Computed values

| Formula | Symmetry | Functional | Result |
|---|---|---|---|
| LiSr₂Ge₃ | Fddd | r2SCAN | resistivity–mean free path product along the worst axis 251 ×10⁻¹⁶ Ω m² |
| ThGeS | I4/mmm | r2SCAN | optical reflectivity R at 450 nm 37 %; optical reflectivity R at 550 nm 38 %; optical reflectivity R at 633 nm 39 %; optical reflectivity R at 650 nm 39 % |